* CsRb2Ca2Cl7 (space group I4/mmm): r2SCAN+rVV10 hole effective mass mh* in the (001) plane 5.9 mₑ, hole mass parallel to the c-axis 4.0 mₑ